trigonal Fe2Zn in P-3m1, #164; r²SCAN+rVV10; ratio of the two largest principal plasma energies (smaller/larger) 1; flat-surface absorptance averaged over the solar spectrum 38 %; daylight transmittance at a film thickness of 10 nm 26 %; Q_LSP (−ε′/ε″) at 633 nm 0.09; optical reflectance for 633 nm light 53 %; reflectivity difference ΔR between polarisations at λ = 633 nm 2 points
tetragonal FeMo4Ta5 in P4/mmm, #123; r2SCAN; ratio of the two largest principal plasma energies (smaller/larger) 1; flat-surface absorptance averaged over the solar spectrum 35 %; daylight transmittance at a film thickness of 10 nm 23 %; Q_LSP (−ε′/ε″) at 633 nm 0.09; optical reflectance for 633 nm light 55 %; reflectivity difference ΔR between polarisations at λ = 633 nm 1 points
orthorhombic C2CoTh in Amm2, #38; r2SCAN; ratio of the two largest principal plasma energies (smaller/larger) 0.87; flat-surface absorptance averaged over the solar spectrum 55 %; daylight transmittance at a film thickness of 200 nm 0.00 %; Q_LSP (−ε′/ε″) at 555 nm 0.00; optical reflectance for 555 nm light 45 %; reflectivity difference ΔR between polarisations at λ = 555 nm 11 points
L21 Cu2InY; r2SCAN; ratio of the two largest principal plasma energies (smaller/larger) 1; flat-surface absorptance averaged over the solar spectrum 45 %; daylight transmittance at a film thickness of 10 nm 25 %; Q_LSP (−ε′/ε″) at 800 nm 0.086; optical reflectance for 800 nm light 54 %; reflectivity difference ΔR between polarisations at λ = 800 nm 0 points
hexagonal Bi3Sn3Zr10 in P-62m, #189; r²SCAN+rVV10; ratio of the two largest principal plasma energies (smaller/larger) 0.36; flat-surface absorptance averaged over the solar spectrum 48 %; daylight transmittance at a film thickness of 10 nm 25 %; Q_LSP (−ε′/ε″) at 1550 nm 0.03; optical reflectance for 1550 nm light 64 %; reflectivity difference ΔR between polarisations at λ = 1550 nm 17 points
Ba2PdGa in R3m; r2SCAN; ratio of the two largest principal plasma energies (smaller/larger) 1; flat-surface absorptance averaged over the solar spectrum 41 %; daylight transmittance at a film thickness of 10 nm 54 %; Q_LSP (−ε′/ε″) at 633 nm 0.98; optical reflectance for 633 nm light 63 %; reflectivity difference ΔR between polarisations at λ = 633 nm 30 points
monoclinic Te4V2Zr in C2/m, #12; r²SCAN+rVV10 (remark: only rough, in a semimetal); ratio of the two largest principal plasma energies (smaller/larger) 0.90
orthorhombic HfScSi2 in Amm2, #38; r2SCAN; ratio of the two largest principal plasma energies (smaller/larger) 0.63; flat-surface absorptance averaged over the solar spectrum 49 %; daylight transmittance at a film thickness of 10 nm 28 %; Q_LSP (−ε′/ε″) at 633 nm 0.00; optical reflectance for 633 nm light 46 %; reflectivity difference ΔR between polarisations at λ = 633 nm 10 points